First-principles data

Compound & Symmetry & Case & Theory & Remark & Result & experimental value \\
\hline
In₂GaAlS₆ & R3 & tin at the indium position (Sn_In) (site 1 of 2), 1 in 6 & PBE0 & doubtful & net magnetic moment of the simulation cell (spin only) 0.500 μ_B; largest local spin magnetic moment μ_spin 0.130 μ_B & - \\
In2GaP2As & P3m1 & (11-20) surface, 4.1 Å film & DFT-PBEsol & - & EA 3.69 eV & - \\
smithsonite (ZnCO₃) & R3̄c & neutral zinc vacancy (V_Zn), 40-atom cell, from the pure elements & DFT-PBEsol & - & E_form 5.36 eV & - \\
In₄AlP₄Sb & Cm & (010) slab, 6.3 Å film & DFT-PBEsol & - & IP 5.11 eV & - \\
Zn₂SnGeN₄ & Pc & - & DFT-PBEsol & - & ΔHf -0.18 eV per atom & - \\
Ge & - & - & WC & - & bulk modulus B 69 GPa & bulk modulus 77.2 GPa \\
TaNbAsP & Imm2 & Sb substituting for As, 1 in 9 & PET-OMAD-S (machine-learned potential) & - & energy of substitution 1.52 eV & - \\
BeCd₄Se₂Te₃ & Cm & - & DFT (LDA) & - & calculated VBM–CBM gap 0.43 eV & - \\
RuNbO₄ & Cmmm & (100) slab, 9.7 Å film & DFT-PBEsol & - & N(E) within ~0.2 eV of EF 0.806 states/eV per atom & - \\
In₂AlN₃ & - & (100) film, about 10 Å thick (on the ordered crystal's own axes), with Sc for the outermost In & WC & - & IP 3.11 eV & - \\
MoSTe & R3m & sheet, 2 layers & DFT (LDA) & doubtful & EA 3.59 eV & - \\
A15 Nb₃In & - & neutral indium vacancy (V_In), 32-atom cell, In-rich & DFT-PBEsol & - & E_form 3.66 eV & - \\
monoclinic CrCl₃ & - & sheet, 1 layer & HSE03 & - & IP 8.28 eV & - \\
HfTiSi2 & - & (010) film, about 10 Å thick (on the ordered crystal's own axes), with Ta for the outermost Hf & DFT-PBEsol & - & magnetic moment 0.02 μ_B/atom & - \\
Cd3SiO5 & P4/nmm & neutral Cd vacancy (5-fold site), 36-atom cell & DFT-PBE & - & net magnetic moment of the simulation cell (spin only) 1.926 μ_B; largest local spin magnetic moment μ_spin 0.501 μ_B & - \\
NiAl & P2₁3 & (001) slab, 4.6 Å film & DFT-PBE & - & N(E) within ~0.2 eV of EF 0.578 states/eV per atom & - \\
TiSnSe₄ & Pmn2₁ & sheet, 2 layers & DFT-r2SCAN & - & vacuum work function 5.99 eV & - \\
TiWGe & P6̄2m & - & PET-OMat-S (machine-learned potential) & - & lowest optical phonon frequency at Γ (imaginary shown as negative) 98.33 cm-1 & - \\
SiGe3O8 & P3m1 & - & PBEsol0 & doubtful: it includes the strain energy of another functional's geometry & alloy formation enthalpy from the P63/mmc parent compounds SiO₂ and GeO₂ 8.937 meV per atom & - \\
Si₅CGe₄ & Imm2 & (100) slab, 3.7 Å film & DFT-PBE & - & IP 4.98 eV & - \\
HfSiC₂ & R3m & boron at the silicon position (B_Si), 1 in 7 & revTPSS & - & net magnetic moment of the simulation cell (spin only) 0.970 μ_B; largest local spin magnetic moment μ_spin 0.128 μ_B & - \\
HgZnSeTe & P3m1 & (112̄0) slab, 6.5 Å film & PBEsol+D3(BJ) & doubtful: it includes the strain energy of another functional's geometry & surface formation energy 0.46 J/m^2 & - \\
ZrO2 & Pca21 & neutral H interstitial, 24-atom cell, O-rich & DFT-r2SCAN & doubtful: it includes the strain energy of another functional's geometry & E_form 2.62 eV & - \\
B20 MnSi & P213 & (001) surface, 11.2 Å film & DFT-PBEsol & - & N(E) within ~0.2 eV of EF 0.588 states/eV per atom; spin polarization near the Fermi level -40.30 %; largest local spin magnetic moment μ_spin 2.552 μ_B & - \\